DFT results

Mn2NiO6Ti (R3) by PET-OMat-S (machine-learned potential) => lowest optical phonon frequency at Γ (imaginary shown as negative) 158.3 cm-1
Cu2CdSnTe4 (I-42m), +1% uniaxial strain along [110] by r²SCAN => strain-induced change in total energy 0.514 meV per atom, uniaxial stress (tension positive) 0.574 GPa
F6SbTl (R-3) by GGA-PBEsol => CBM effective mass 1.06 m₀
MgMnRu2 (R-3m), biaxially strained by +3% in the (0001) plane by HSE => magnetic moment 0.33 μB per atom
α-UO3 (P-3m1) by r²SCAN => relative energy vs. the P212121 polymorph 48.38 meV per atom
GeInP (R3m) by PET-OMat-S (machine-learned potential) => incompressibility 32 GPa
F6Na8S (R-3), at the lattice parameters of Ag8SF6 by PBEsol+D3(BJ) => theoretical bandgap 2.89 eV
Co2Ir3Al4 (Pmmm) by r²SCAN => DOS near EF (about ±0.2 eV) 0.480 states/eV per atom, near-EF spin polarization -39.09 %, largest local magnetic moment (spin contribution) 2.134 μ_B
B4TaW2 (Immm) by PET-MAD-S 1.6 (machine-learned potential) => volume 9.8 Å^3/atom
MgO3V (Cmcm), biaxially strained by +0.8% in the (100) plane by r²SCAN => magnetic moment 0.20 μB per atom
Pt3Se8Ta (C2/m), at p = 2 GPa by HSE06+D3(BJ) => DOS near EF (about ±0.4 eV) 0.238 states/eV per atom
Si3Y (I4/mmm) by optB88-vdW => DOS near EF (about ±0.4 eV) 0.363 states/eV per atom
AcCl4K (Fd-3m) by r²SCAN => configurational energy (P4/mmm ordering taken as zero) 40.80 meV per atom
NbPt (Pm-3m) by RPA@r2SCAN => ΔHf -0.31 eV atom⁻¹
SeSn (I4/m), biaxially strained by +0.8% in the (001) plane by PET-OMat-S (machine-learned potential) => strain-induced change in total energy 0.210 meV per atom, direction-averaged in-plane stress σip (positive for tension) 0.123 GPa
Cs2TiWN4 (I-4) by r2SCAN+SOC => CBM effective mass 0.43 m₀
D019 SnTi3 (P63/mmc), +2% biaxial (0001) strain at constant perpendicular cell length by r²SCAN (remark: doubtful: the average over energy may be far from the value at the Fermi level itself, and can even change the other way) => DOS near EF (about ±0.2 eV) 1.077 states/eV per atom
Ta3Nb7 (C2/m) by SevenNet-l3i5 (machine-learned potential) => ΔHf -0.01 eV atom⁻¹
Mo3Nb4Ni2 (P-3m1), -2.25% [1-100] uniaxial strain by SevenNet-l3i5 (machine-learned potential) => volume 15.9 Å^3/atom
BaK2MnO8V2 (P-3m1) by PBEsol+DMFT => theoretical bandgap 2.69 eV
AgCsPRb (P21/m) by MACE-MPA-0 (machine-learned potential) => incompressibility 20 GPa
GeCu3O4 (Pc) by optPBE-vdW => magnetic moment 0.12 μB per atom
In8As3Sb5 (R3m) by r²SCAN => unit cell dimension a 4.521 angstrom, unit-cell edge length c 88.61 angstrom, mass per unit volume 5.564 g/cm³, average nearest-neighbor distance 2.735 angstrom
Pt3Se7TeTi (Cm) by mBEEF => DOS near EF (about ±0.4 eV) 0.160 states/eV per atom